When SnPb<sub>2</sub>Ge<sub>3</sub> in I-4m2 is calculated with GGA-PBE, the volume is 32.4 Å³/atom. We ran GGA-PBE on elemental rubidium (Rb) in P1 and found that its lattice constant a is 8.310 Å, its lattice constant b is 8.310 Å and its lattice constant c is 11.83 Å. We ran GGA-PBE on Cd<sub>2</sub>AlIn<sub>3</sub>O<sub>8</sub> in R-3m and found that its density is 6.348 g/cm³, its mean distance to the nearest neighbour is 2.086 Å, its lattice constant a is 6.506 Å, its lattice constant c is 15.51 Å, its mean distance from In to its 6 nearest neighbours is 2.202 Å and its mean distance from Al to its 6 nearest neighbours is 1.998 Å. We ran GGA-PBE on YSc5N6 in C2/m and found that its shortest distance between two atoms is 2.228 Å. When the (0001) surface plane of β-tritin tetranitride (thickness t = 3.4 Å) is calculated with GGA-PBEsol, the mean distance to the nearest neighbour is 2.016 Å, the distance between the film's outermost nuclei is 3.027 Å and the shortest distance between two atoms is 2.002 Å. When BaSrSi12 in Amm2 is calculated with LAK, the density of states within about 0.4 eV of the Fermi level is 0.229 states/eV per atom. We ran BLYP on an In-for-Zr substitution (8-fold site) in Zr<sub>3</sub>GeO<sub>8</sub> in I-42m (site fraction 1/6) (remark: doubtful) and found that its net spin moment of the cell is 0.921 μB. When Bi2SnGeO7 in Imma is calculated with SevenNet-l3i5+D3(BJ) (machine-learned potential), the elastic Debye temperature is 407.5 K. We ran MS2 on Ni<sub>2</sub>PAs in P-6m2 and found that its density of states within about 0.2 eV of the Fermi level is 0.396 states/eV per atom and its mean Fermi velocity is 6.244 10⁵ m/s. We ran PBE+D3(BJ) on a neutral Zr self-interstitial in Zr<sub>2</sub>S<sub>3</sub>Se in P3m1 (24-atom simulation cell, with respect to the elemental phases) and found that its defect formation energy is -4.38 eV. We ran r2SCAN meta-GGA on TiSn<sub>2</sub>O<sub>6</sub> in C2 and found that its mean distance from Sn to its 4 nearest neighbours is 2.031 Å. When a Mo-for-W substitution in TaW in Cmmm (with 25% molybdenum) is calculated with GGA-PBEsol, the density of states within about 0.4 eV of the Fermi level is 0.701 states/eV per atom.